Computed values

BaFeCoP2 (space group I-4m2), (100)-oriented surface, 5.6 Å thick by PBEsol → mean density of states in a window of roughly ±0.2 eV centred on EF 0.882 states/eV per atom, DOS spin polarization near EF -20.02 %, highest spin magnetic moment among all atomic sites 1.536 μB
Ni6Zn8Ga (space group R-3), (10-11)-oriented surface, 11.1 Å thick by SOGGA → mean density of states in a window of roughly ±0.2 eV centred on EF 0.531 states/eV per atom
Ta5Ru (space group C2/m), (100) surface, 9.7 Å film by PBEsol → mean density of states in a window of roughly ±0.2 eV centred on EF 1.061 states/eV per atom
Hf2TaNbO8 (space group Cmm2), (100) surface, 10.2 Å film by r2SCAN (remark: doubtful: a label or description may not fit the structure that was computed) → mean density of states in a window of roughly ±0.2 eV centred on EF 0.349 states/eV per atom
Ta3Si (space group I-4), (110)-oriented surface, 14.4 Å thick by r²SCAN+SOC → mean density of states in a window of roughly ±0.2 eV centred on EF 0.683 states/eV per atom
CoPtCuAl5 (space group P4mm), (110) surface, 6.0 Å film by r2SCAN → mean density of states in a window of roughly ±0.2 eV centred on EF 0.379 states/eV per atom, DOS spin polarization near EF -9.13 %, highest spin magnetic moment among all atomic sites 1.339 μB
Sr2Ni2Sn2N (space group C2/m), (010)-oriented surface, 4.2 Å thick by PBEsol → mean density of states in a window of roughly ±0.2 eV centred on EF 0.687 states/eV per atom
Lu2BiO2, (101) film, about 7 Å thick (on the ordered crystal's own axes), with Y for the outermost Lu by HSE12+SOC → mean density of states in a window of roughly ±0.2 eV centred on EF 0.189 states/eV per atom